DFT results

| formula | symmetry | system | functional | remark | result |
|---|---|---|---|---|---|
| La2MgO6V | No. 148 | neutral oxygen vacancy (Vac_{O}), vs. pure elements, 30 atoms/cell | r2SCAN | - | formation energy 5.32 eV |
| (110) Co2SnZr2 surface | No. 65 | 7.4 Å thick film | MACE-MPA-0 (machine-learned potential) | - | surface energy 1.71 J/m2 |
| Cd2S7Zn5 | No. 160 | phosphorus dopant on a sulfur site (P_{S}) (site 5 of 7), 1-in-21 replacement | vdW-DF-C09 | doubtful: it includes the strain energy of another functional's geometry | substitution energy 2.80 eV |
| SeY3 | No. 12 | - | r2SCAN | - | density of states within about 0.4 eV of the Fermi level 1.163 states/eV per atom |
| Al6Co5Ru | No. 65 | - | mBEEF | - | density of states within about 0.4 eV of the Fermi level 0.251 states/eV per atom |
| GaN | No. 136 | neutral nitrogen vacancy (V_{N}), 32-atom supercell, Ga-rich conditions | r2SCAN | - | formation energy 3.05 eV |
| Ga4Pt3Y2Zn | No. 21 | gold dopant on a platinum site (Au_{Pt}) (4-fold site), 1-in-9 replacement | MS-PBEl | - | density of states within about 0.4 eV of the Fermi level 0.476 states/eV per atom |
| MoS4Te4W3 | No. 8 | 2D sheet, layer count 2 | optB88-vdW | - | electron affinity 3.97 eV |